Computed values

CaLa2ZrO6 (space group P21/c, No. 14), (010)-oriented surface, 9.0 Å thick layer
functional: DFT-LDA
calculated smallest direct gap: 3.242 eV

AgH3NBr (space group P21/m, No. 11), Pb substituting for Ag, 1 of 8 replaced
functional: DD-PBE0
remark: doubtful
calculated widest gap near the Fermi level: 2.150 eV

UAu2Al2 (space group Cmme, No. 67), (110)-oriented surface, 4.3 Å thick layer
functional: r²SCAN
remark: not the ground state; doubtful: it includes the strain energy of another functional's geometry
surface energy: 1.3 J/m2

thortveitite (scandium disilicate), Gd substituting for Sc, 1 of 8 replaced
functional: MS0
net spin moment of the cell: 7 μB
largest spin moment on one atom: 6.824 μB

TiRhSi, slab cut parallel to the (100) plane, slab thickness of about 12 Å
functional: GGA-PBEsol
lattice constant a: 3.796 Å
lattice constant b: 7.191 Å
mean distance to the nearest neighbour: 2.433 Å
height between the outermost atoms: 11.29 Å

Cs2TeOF4 (space group Cmcm, No. 63), Bi substituting for Te, 1 of 4 replaced
functional: HSE
calculated widest gap near the Fermi level: 3.310 eV
calculated gap between filled and empty levels: 3.110 eV
net spin moment of the cell: 1 μB
largest spin moment on one atom: 0.893 μB

ZrCl2Br2 (space group P2/c, No. 13)
functional: PET-MAD-S 1.6+D3(BJ) (machine-learned potential)
bulk modulus: 13 GPa

Cs2Rh2NiS4 (space group Fmmm, No. 69), (110)-oriented surface, 5.1 Å thick layer
functional: HSE
remark: doubtful
ionization potential: 3.4 eV

Sr2ZnO3 (space group Immm, No. 71)
functional: AK13
calculated widest gap near the Fermi level: 2.010 eV
calculated gap between filled and empty levels: 2.010 eV

CdSn4Se5 (space group I4/m, No. 87)
functional: HSE
remark: doubtful: the cell's symmetry or starting geometry may have kept it from a lower structure
calculated smallest direct gap: 0.510 eV
hole mass (harmonic mean over directions): 0.228 m_e

Hf2GeAs3 (space group P-4m2, No. 115)
functional: r²SCAN
lattice constant a: 3.690 Å
lattice constant c: 8.174 Å

NbWB (space group Cmcm, No. 63)
functional: HSE
calculated band gap: 0.0 eV